First-principles data

Task: estimate the ωB97M-V/SMD//B3LYP-D4 result for the first transition state encountered when HF and H$_3$O⁺ jointly cleave the Ti-O bond of Ti(OH)$_3$-OTi(OH)$_3$ (a cluster representing TiO$_2$) in aqueous solution (3 further explicit waters, etchant at 1 mol/L, its parts already together, a path on which the metal first binds the new group; at this point: Ti-F forms and H transfer).
Answer: Ti-O Wiberg bond order (bond to the leaving group) 0.75 and Ti-F Wiberg bond order (forming bond) 0.12